Computed values

compound, symmetry, system, theory, E_vac − EF [eV]
LaErIr2, "P4/mmm, no. 123", (1 1 4) surface, DFT (PBEsol), 3.09
V5B6, Cmmm, (101) surface, r2SCAN meta-GGA, 4.66
ErPt2, "Fd-3m, no. 227", (2 1 1) surface, r2SCAN meta-GGA, 4.08
cementite-type Pd3P, -, (1 1 0) surface, r2SCAN meta-GGA, 5.00
Zr3Te, I-4, (001) surface, r2SCAN meta-GGA, 3.23
AgTi2NbTe6, "C2/m, no. 12", (3 1 -2) surface, r2SCAN meta-GGA, 4.79
Sc6Al2O, "Fm-3m, no. 225", (3 1 1) surface, r2SCAN meta-GGA, 3.31
ZrTe, "I41md, no. 109", (1 1 0) surface, r2SCAN meta-GGA, 3.42